Simulation summary

* InSbS (space group C2/m, #12), S vacancy: HSE06 (remark: further charges may be stable) transition level above valence band (0/-2) 1.25 eV, transition level below conduction band (0/-2) 0.16 eV
* Ba2ZnN2 (space group I4/mmm, #139), Zn vacancy: r²SCAN with HSE06 band edges transition level above valence band (+3/+2) 0.38 eV, transition level below conduction band (+3/+2) 0.90 eV